Simulation summary

wurtzite germanium carbide (P63mc, No. 186), at 4.5 GPa by TPSS → conduction-band effective mass 0.33 mₑ
hexagonal yttrium oxide (P-3m1, No. 164) by RPBE → conduction-band effective mass 0.81 mₑ
antifluorite Rb2Se (Fm-3m) by WC → conduction-band effective mass 0.32 mₑ
Ni4Sn4TiZr3 (P-43m, No. 215) by PBE → conduction-band effective mass 0.61 mₑ